Compound & System & Method & Remark & Result \\
\hline
one excess H2O in molecular or dissociated (2 OH) form in a-InGaZnO₄ with its density lowered to 5.53 g/cm³ & at a site beside a void where it rests at charge 0 as two hydroxyls, with O bonded to In at 2.14 Å, In at 2.21 Å, In at 2.26 Å, and O bonded to In at 2.14 Å, In at 2.20 Å, Fermi level at the conduction band minimum, against water vapour & DD-PBE0 & a learned potential made the glass; not checked against measurements, and a related check on crystals missed; without dispersion; one site in one model & defect formation energy E^f[X^q] for q = 0 -1.32 eV \\
unsupported 8-cation-layer (011) slab cleaved from ferroelectric o-Hf₀.₅Zr₀.₅O₂ (Pca21) & polar axis c, Hf and Zr in alternate planes, with 2 × (OH⁻ added on the positive face and H⁺ added on the negative face) per 37 Å² cell & r²SCAN+rVV10 & not checked against measurements; includes the effect of the field from its faces' net charge & surface excess stress per side of the slab, parallel to the 5.25 Å cell axis (negative if compressive) -1.64 N/m; excess stress per surface transverse to the 5.25 Å cell edge (positive values tensile) 3.85 N/m; magnitude of the excess stress σxy per face (x along the 5.25 Å cell edge) 0.32 N/m \\